1. Zr₂NiP (P2₁/m), r2SCAN structure, axes b < a < c: r2SCAN meta-GGA ρλ (constant λ, from direction-averaged σ) 18.1 ×10⁻¹⁶ Ω m²